DFT results

Formula & System & Functional & Remark & Harmonic wavenumber of the band's lowest mode [cm-1] & Harmonic wavenumber of the band's highest mode [cm-1] \\
\hline
α-cristobalite SiO2(101) with 4.9 single silanols per nm² & band of the Si-O stretch of OH bonded to Si (mixed with the motion of the slab's own bonds; the higher in wavenumber of 2 such; 2 modes per cell) at the reacting site after the step O-H* + SiMe2(NMe2)2 → O-SiMe(NMe2)2* + CH4, 1.6 nm² cell & r2SCAN+rVV10 & such values missed their lab check in r2SCAN+rVV10; the product may have lower forms & 959 & 968 \\